DFT results

We ran r2SCAN on AuMg₂Pd₅ (#139) and found that its DOS(EF) (with SOC) is 0.80 per eV per atom.
We ran r2SCAN on Ir₂TaTi₃ (#123) and found that its Ti 3d PDOS at EF (states/eV/Ti atom) is 0.57, its Ta 5d PDOS at EF (states/eV/Ta atom) is 0.67 and its Ir 5d PDOS at EF (states/eV/Ir atom) is 0.57.
When Ba₂Cu₃HoO₇ (#47) is calculated with r2SCAN (remark: 4f moments left out), the volume dependence of the magnetic moment, ∂ln m/∂ln V is 0.07 and the bulk modulus −V(∂P/∂V) is 121 GPa. Experimentally, it has a bulk modulus of 167 GPa (powder, oxygen-deficient O7-δ, high-pressure X-ray diffraction).
When BP₂Zr₆ (#189) is calculated with r2SCAN, the Re(ε) at 633 nm is 0.97 and the optical dielectric constant (imaginary part, 633 nm) is 28.